formula & case & functional & remark & molecular adsorption energy, E(surface + molecule) − E(surface) − E(molecule) [eV] \\
\hline
amorphous SiO2 with 4.1 OH per nm² & MoCl5 adsorbed on a full inhibitor layer of (3-aminopropyl)triethoxysilane (bound by APTES + H* → SiC7H18NO2* + C2H6O; 1.4 per nm²), 1.45 nm² cell & HSE06-D3(BJ)//r2SCAN+rVV10 & not checked against measurements; one patch of a glass that a learned potential made; the slab has a lower form & -0.81 \\
clean TiN(100) surface & (benzene)(1,3-cyclohexadiene)ruthenium adsorbed on a full inhibitor layer of acetylacetone (enol) (bound by Hacac → C5H7O2* + ½ H2; 3.4 per nm²), 1.78 nm² supercell & r2SCAN+rVV10 & not checked against measurements; its electronic state is in doubt & -0.61 \\
amorphous HfO2 with 6.7 OH per nm² & dichlorobis(cyclopentadienyl)hafnium adsorbed on a full inhibitor layer of bis(dimethylamino)dimethylsilane (bound by SiMe2(NMe2)2 + H* → SiC4H12N* + C2H7N; 1.7 per nm²), 1.19 nm² cell & HSE06-D3(BJ)//r2SCAN+rVV10 & not checked against measurements; one patch of a glass that a learned potential made & -0.84 \\
a-Si3N4 surface bearing 4.3 NH2 groups and 4.3 NH groups per nm² & C6H6 adsorbed, 1.16 nm² supercell & ωB97M-V//r2SCAN+rVV10 & not checked against measurements; one patch of a glass that a learned potential made; the slab has a lower form & -0.59 \\
bare (110) face of molybdenum & Mo(C6H6)2 adsorbed on a full inhibitor layer of aniline (bound by aniline → C6H6N* + ½ H2; 2.6 per nm²), 1.54 nm² supercell & rev-vdW-DF2//r2SCAN+rVV10 & not checked against measurements; a structure isn't fully relaxed & -0.54 \\
bare (100) face of copper & butanethiol adsorbed, 1.01 nm² supercell & rev-vdW-DF2//r2SCAN+rVV10 & this method missed its lab check on desorption & -0.99 \\
bare Ru(0001) & MoCl5 adsorbed on a full inhibitor layer of acetylacetone (enol) (bound by Hacac → C5H7O2* + ½ H2; 2.5 per nm²), less one molecule per cell,, 1.57 nm² cell & r2SCAN+rVV10 & not checked against measurements & -3.64 \\
bare noncrystalline Al2O3 & tetrakis(ethylmethylamido)hafnium adsorbed, 1.11 nm² supercell & r2SCAN+rVV10 & crowded by its periodic images; includes a rearrangement of the surface; one patch of a glass that a learned potential made & -4.54 \\
bare (110) face of tungsten & dicarbonyl(methylcyclopentadienyl)(nitrosyl)molybdenum adsorbed on a full inhibitor layer of aniline (bound by aniline → C6H6N* + ½ H2; 2.0 per nm²), 1.48 nm² supercell & rev-vdW-DF2//r2SCAN+rVV10 & not checked against measurements & -3.47 \\
amorphous Si2N2O functionalized with NH2 at 1.7/nm², OH at 3.4/nm² and NH at 3.4/nm² & HfCl4 adsorbed on a full inhibitor layer of (dimethylamino)trimethylsilane (bound by SiMe3(NMe2) + H* → SiC3H9* + C2H7N; 2.5 per nm²), 1.18 nm² supercell & rev-vdW-DF2//r2SCAN+rVV10 & not checked against measurements; one patch of a glass that a learned potential made; the slab has a lower form & -0.27 \\